## Mo2TaZr in Fm-3m, no. 225
PBEsol+DMFT results
largest lasting moment of a d shell in the paramagnet: 0.156 μB
largest instantaneous moment of a d shell: 1.766 μB
mass enhancement of the quasiparticles: 1.095

## PdSrO3 in P6_3mc, no. 186
PBEsol+DMFT results
largest lasting moment of a d shell in the paramagnet: 0.000 μB
largest instantaneous moment of a d shell: 1.106 μB

## FeRu3La2 in R-3m, no. 166
PBEsol+DMFT results
largest lasting moment of a d shell in the paramagnet: 2.206 μB
largest instantaneous moment of a d shell: 2.578 μB

## GaNi2Co in P4/mmm, no. 123, in the PtNi2Ga lattice
PBEsol+DMFT results
largest lasting moment of a d shell in the paramagnet: 1.348 μB
largest instantaneous moment of a d shell: 1.744 μB
mass enhancement of the quasiparticles: 4.043

## VPb2Br6 in C2/m
PBEsol+DMFT results
largest lasting moment of a d shell in the paramagnet: 2.987 μB
largest instantaneous moment of a d shell: 3.069 μB

## HfPd2P2 in P-3m1
PBEsol+DMFT results
largest lasting moment of a d shell in the paramagnet: 0.030 μB
largest instantaneous moment of a d shell: 0.801 μB
mass enhancement of the quasiparticles: 1.030

## TiRu2PtAl2 in Cmmm
PBEsol+DMFT results
largest lasting moment of a d shell in the paramagnet: 0.066 μB
largest instantaneous moment of a d shell: 1.526 μB

## MoTa3 in P2/m, no. 10
PBEsol+DMFT results
largest lasting moment of a d shell in the paramagnet: 0.076 μB
largest instantaneous moment of a d shell: 1.737 μB
mass enhancement of the quasiparticles: 1.018